Computed values

BEEF-vdW gives an In-on-Ga substitution (In_Ga) (site 1 of 4) in La2AgGa10 in C2/m (1 in every 40 substituted) (remark: doubtful: it includes the strain energy of another functional's geometry) a substitution energy of 0.42 eV.
r2SCAN+D3(BJ) gives neutral antisite Te on the Se sublattice (Te_Se) (site 3 of 3) in TiMoSe3Te in P3m1 (24-atom host supercell) a mean outward shift of the defect site's first shell of neighbours of 0.070 Å and a largest shift of a host atom of 0.079 Å.
r2SCAN gives a neutral La vacancy (next to 1 Ge, 2 S and 3 Te) in La6Ge2Te3S in P-1 (36-atom cell, from the pure elements) a defect formation energy of 2.91 eV.
optB88-vdW predicts that the (010) surface of KHO in P21/c (7.9 Å film) (remark: doubtful: it includes the strain energy of another functional's geometry) has a surface energy of 0.58 J/m².
BEEF-vdW predicts that a neutral Ni-site vacancy (V_Ni) (site 2 of 2) in FePdNi6 in P-6m2 (24-atom simulation cell, with respect to the elemental phases) (remark: doubtful: it includes the strain energy of another functional's geometry) has a defect formation energy of 1.01 eV.
MS0 predicts that a neutral Sn vacancy in SnSSe in C2 (36-atom cell, from the pure elements) (remark: doubtful: it includes the strain energy of another functional's geometry) has a defect formation energy of 2.22 eV.
PBEsol+SOC gives Fe5Co in P-3m1 a density of states within about 0.2 eV of the Fermi level of 0.823 states/eV per atom, a largest spin moment on one atom of 2.450 μB and a largest orbital moment on one atom, in size of 0.074 μB.
r2SCAN+rVV10 predicts that the (100) surface of CdZnO2 in Pna21 (5.9 Å film) has an electron affinity of 4.68 eV.
r2SCAN predicts that an As-on-Ge substitution (As_Ge) (next to 3 Ge and 1 Si) in ordered Si0.5Ge0.5 in Cmc21 (1 in every 18 substituted) has a computed widest gap near the Fermi level of 0.335 eV and a computed gap between filled and empty levels of 0.000 eV. When Si0.5Ge0.5 (alloy, amorphous) is measured, the optical gap is 1.43 eV (film, hydrogenated a-Si,Ge:H, about 50 at.% Ge, magnetron sputtered, Tauc plot).
HSE03 predicts that a 2D slab of BSe (boron monoselenide) has an ionization potential of 6.06 eV.
PBEsol predicts that a thin film exposing the (0001) face of Ru4Co (slab thickness ca. 11 Å, Miller indices {111} in the underlying cubic lattice, Ir substitution at the outermost Ru positions) has a density of states within about 0.2 eV of the Fermi level of 1.329 states/eV per atom, a spin polarisation near the Fermi level of 2.35 % and a largest spin moment on one atom of 1.418 μB.
PBEsol predicts that CuIn2AsS2 in I-4m2 has a lowest optical phonon at the zone centre (negative if imaginary) of 44.11 cm⁻¹.
HSE06 gives ThZrTiO6 in Cm a lattice constant a of 10.26 Å, a lattice constant b of 3.889 Å and a lattice constant c of 7.132 Å.
BEEF-vdW predicts that AgCu2SnSe4 in I-42m has a density of states within about 0.4 eV of the Fermi level of 0.533 states/eV per atom.
r2SCAN+D3(BJ)-ATM gives a neutral Zr-site vacancy (V_Zr) (site 1 of 3) in Zr5N2 in P-1 (28-atom host supercell) a density of states within about 0.4 eV of the Fermi level of 0.721 states/eV per atom.
optPBE-vdW predicts that CaMg2PBi in P3m1 (remark: doubtful) has a mean electron mass of 0.14 electron masses.
r2SCAN predicts that a Zr-on-Y substitution (Zr_Y) (6-fold site) in YCo3Ga2 in P6/mmm (1 in every 6 substituted) has a density of states within about 0.4 eV of the Fermi level of 0.659 states/eV per atom, a spin polarisation near the Fermi level of -31.51 %, a net spin moment of the cell of 20.14 μB and a largest spin moment on one atom of 1.858 μB.
r2SCAN gives a neutral Si-site vacancy (V_Si) (site 3 of 5) in ordered RuGe0.125Si0.875 in P4/mmm (32-atom simulation cell, with respect to the elemental phases) a defect formation energy of 0.83 eV.
PBEsol predicts that Sc2V2GeSi in P4mm has a density of states within about 0.4 eV of the Fermi level of 0.823 states/eV per atom, a spin polarisation near the Fermi level of 0.06 % and a largest spin moment on one atom of 0.164 μB.
r2SCAN predicts that a thin film exposing the (110) face of VFeGa (film thickness ~10 Å) has a density of states within about 0.2 eV of the Fermi level of 0.852 states/eV per atom.
HSE06 predicts that a Fe-on-Ru substitution (Fe_Ru) in Sc4RuPd3 in P4/mmm (1 in every 4 substituted) has a substitution energy of 2.46 eV.
TM gives a (110)-oriented Cs2Hg3Ge2S8 surface in P-1 (8.0 Å thick layer) an electron affinity of 3.49 eV.
HSE06 predicts that a Cd-on-Hg substitution (Cd_Hg) (site 2 of 4) in BeHg2Te3 in P1 (1 in every 8 substituted) has a computed widest gap near the Fermi level of 0.925 eV and a computed gap between filled and empty levels of 0.925 eV.
EAM (force field) gives a (100)-oriented TiPdAu2 surface in Pmmn (9.4 Å thick layer) a surface energy of 1.12 J/m².